formula	symmetry	functional	remark	result
Ti2Pd2In	P4/mbm	r2SCAN	-	formation energy per atom -0.53 eV per atom
BaPd3As2	P6/mmm	r2SCAN	-	average volume per atom 20.3 Å3/atom
Li3Ge	R-3m	r2SCAN, for the best-conducting or the mean polarisation	above a zero of ε1 at 1.47 eV that is too damped to count	lowest plasmon energy (best-conducting or mean polarization) 13.16 eV
InGeTe3	P-31m	r2SCAN+rVV10 with independent particles and G0W0's gap, at long wavelengths	-	static birefringence Δn (IPA) 0.357; long-wavelength refractive index (IPA) 3.39